Simulation summary

We ran GGA-PBEsol on alpha-PbO2-type MgF2(010) surface (thickness t = 11.1 Å) and found that its conduction band minimum below the vacuum level is 2.12 eV.
When Cs2BeO2(010) surface in C2/m (thickness t = 11.7 Å) is calculated with LAK, the conduction band minimum below the vacuum level is 0.84 eV.
When Cs2PdSb2(010) surface in Cmcm (thickness t = 22.6 Å) is calculated with GGA-PBEsol, the conduction band minimum below the vacuum level is 1.71 eV.
We ran HISS on a sheet of In3SeF7 (remark: doubtful) and found that its conduction band minimum below the vacuum level is 3.84 eV.
When Cs2NaFeH6(11-20) surface in P-3m1 (thickness t = 6.2 Å) is calculated with HSE (remark: doubtful), the conduction band minimum below the vacuum level is 1.12 eV.
When LiCdBO3(110) surface in P-1 (thickness t = 13.1 Å) is calculated with GGA-PBEsol, the conduction band minimum below the vacuum level is 2.82 eV.
We ran r²SCAN on a neutral Se vacancy (site 3 of 3) in a sheet of Hf3TiS5Se3 (36-atom cell) (remark: doubtful) and found that its conduction band minimum below the vacuum level is 5.15 eV.
When CaGeSeO6(11-20) surface in P312 (thickness t = 7.3 Å) is calculated with HSE, the conduction band minimum below the vacuum level is 4.17 eV.
We ran HISS on the (010) surface of InAuAs2 in C2/m (3.7 Å film) and found that its conduction band minimum below the vacuum level is 4.19 eV.
When ordered Ga0.75Al0.25P0.75Sb0.25(11-20) surface in R3m (thickness t = 4.0 Å) is calculated with HSE, the conduction band minimum below the vacuum level is 3.44 eV.
When the (11-20) surface of AgCuF6 in R-3 (7.9 Å film) is calculated with r²SCAN, the conduction band minimum below the vacuum level is 8.83 eV.
When a sheet of RhPoBr in C2/m (2 layers thick) is calculated with rVV10, the conduction band minimum below the vacuum level is 4.36 eV.
We ran r²SCAN on a sheet of Zr4S7Se in Cm (2 layers) and found that its conduction band minimum below the vacuum level is 5.30 eV.
We ran mBEEF on LaScO3(11-20) surface in P-6m2 (thickness t = 8.9 Å) and found that its conduction band minimum below the vacuum level is 4.11 eV.
We ran r2SCAN+D3(BJ) on a sheet of Hf2ZrS4Se2 in Cm (2 layers thick) (remark: doubtful) and found that its conduction band minimum below the vacuum level is 5.10 eV.
When MgIn2Se4(101) surface in I-42m (thickness t = 5.2 Å) is calculated with HSE12, the conduction band minimum below the vacuum level is 4.48 eV.